First-principles data

amorphous Ga-Zn-O with Ga:Zn = 1:1, Zn atom (bonded to 3 O; to 4 O without the defect; 2.67 Å from the defect) at an O vacancy holding one H (charge +1; as H on metal; the missing O was bonded to 2 Ga and 2 Zn; nearest metals Ga at 1.8 Å, Zn at 2.0 Å, Ga at 2.5 Å, Zn at 2.7 Å and Zn at 2.9 Å) by HSE06 on r2SCAN geometries (remark: such values missed their lab check; a learned potential made the glass) → ⁶⁷Zn NMR quadrupolar coupling parameter C_Q 50.8 MHz
cubic elemental rhodium (Rh) (space group Fm$\bar{3}$m), free-standing 1.76 nm thick (111) film, slab of 8 atomic layers, ordered H adlayer (8 atoms/nm²) on the top surface by DFT (r2SCAN) (remark: magnetic here, unlike the bulk, perhaps spuriously) → z(H) − z(highest film atom) 0.95 Å, shortest H–Rh adsorbate–substrate distance 1.82 Å